Computed values

Formula  Space group  Theory  Result
orthorhombic PbBi2Fe2TiO9  Cmm2, #35  r2SCAN+U  net magnetization 0.0 μ_B/atom
V6RhSn  Pm-3  DFT (r2SCAN)  reflectivity at 450 nm 61 %; reflectivity at 550 nm 64 %; reflectivity at 633 nm 66 %; reflectivity at 650 nm 66 %